DFT results

PBEsol run on TiCo5Al4 (P4/mmm), neutral Al-on-Ti antisite, 40-atom cell, from the pure elements finished: defect formation enthalpy ΔHf = -0.61 eV
r2SCAN+SOC run on VHf4C5 (R-3m), neutral v_{Hf} defect (site 2 of 2), supercell size: 30 atoms, reference: pure elements (remark: doubtful: it includes the strain energy of another functional's geometry) finished: defect formation enthalpy ΔHf = 8.38 eV
PBEsol run on Zn2CaRb2Se4 (C2/m), neutral V_{Ca} defect, supercell size: 36 atoms, reference: pure elements finished: defect formation enthalpy ΔHf = 6.17 eV
r2SCAN run on NbTiC (R-3m), neutral Ti_{Nb} defect, supercell size: 24 atoms, reference: pure elements finished: defect formation enthalpy ΔHf = -0.25 eV